DFT results

hydroxylated monoclinic HfO2(001), with 7.6 bridging OH per nm², then modified (OH replaced by F: 0.9 per nm²), recoil ejection of HfF from the surface, kick along the outward normal to the group HfF as a whole with ligands that it shared with its neighbours, which has 5 Hf-O and 1 F-Hf bonds to the surface and whose Hf lies 1.75 Å below the highest atom, 1.06 nm² cell at 0 K, one trajectory after a recoil of 17.99 eV, the departing fragment being the kicked atoms with any ligands that hung on them, less any that have broken away by r²SCAN molecular dynamics (remark: may be off, as the trajectory didn't conserve energy well) => spin moment integrated in the departing fragment's atomic spheres at 136.3 fs 0.00 Bohr magnetons, spin moment integrated in the departing fragment's atomic spheres at 174.91 fs 0.00 Bohr magnetons, spin moment integrated in the departing fragment's atomic spheres at 212.19 fs 0.00 Bohr magnetons, spin moment integrated in the departing fragment's atomic spheres at 255.49 fs 0.00 Bohr magnetons, spin moment integrated in the departing fragment's atomic spheres at 302.3 fs 0.00 Bohr magnetons, spin moment integrated in the departing fragment's atomic spheres at 355.9 fs 0.00 Bohr magnetons